Computed values

formula  space group  functional  isotropic average of the electron mobility at T = 300 K [cm² V⁻¹ s⁻¹]  electron mobility perpendicular to the c axis at 300 K [cm² V⁻¹ s⁻¹]  mobility of electrons parallel to the c axis at T = 300 K [cm² V⁻¹ s⁻¹]  electron mobility μ_n (avg. in strained plane, T = 300 K) [cm² V⁻¹ s⁻¹]  electron drift mobility at 300 K, perpendicular to the strain plane [cm² V⁻¹ s⁻¹]  orientation-averaged mobility of holes at 300 K [cm² V⁻¹ s⁻¹]
InBN2  P-4m2, no. 115  PBEsol on HSE06 bands + SOC  702.8  706.9  694.4  706.9  694.4  86.69